Calculated properties

1. cubic niobium cobalt nitride (Nb3Co3N) in Fd-3m, No. 227: r2SCAN mean Bader charge (Nb) 1.10 e, mean Bader charge (Co) -0.51 e, mean Bader charge (N) -1.79 e